Calculated properties

trigonal Al2 Ni1 (space group P3̄m1, #164), biaxially strained by +1.5% in the (0001) plane by DFT (LDA) (remark: doubtful) => mean carrier speed at the Fermi energy 5.784 10⁵ m/s